Computed values

Task: estimate the r²SCAN result for Y3Se2S in Immm.
Answer: mean atoms-in-molecules (AIM) charge on Y 1.69 e, mean atoms-in-molecules (AIM) charge on Se -1.62 e and mean atoms-in-molecules (AIM) charge on S -1.83 e

Task: estimate the r2SCAN+rVV10 result for Tl2BaPuBr8 in P2/m.
Answer: first-neighbor distance r(Pu–Br) 2.74 Å, first-neighbor distance r(Tl–Br) 3.17 Å and first-neighbor distance r(Ba–Br) 3.24 Å